Simulation summary

| crystal | symmetry | case | functional | remark | result |
|---|---|---|---|---|---|
| delafossite silver aluminate | R-3m, #166 | - | BEEF-vdW | - | median energy of the optical transitions 4.770 eV |
| Ta2W4CN5 | P3m1 | neutral W vacancy (site 1 of 4), 48-atom cell | DFT (r2SCAN) | - | density of states within about 0.4 eV of the Fermi level 0.302 states/eV per atom |
| (001)-oriented KScTi2O6 surface | C2/c, #15 | 5.9 Å film | HISS | - | theoretical smallest direct gap 6.058 eV |
| Pb2SnSeTe2 | P1, #1 | neutral tin on the tellurium site (Sn_{Te}) (site 1 of 4), 24-atom cell, from the pure elements | hybrid DFT (HSE06) | doubtful: it includes the strain energy of another functional's geometry | formation energy 1.89 eV |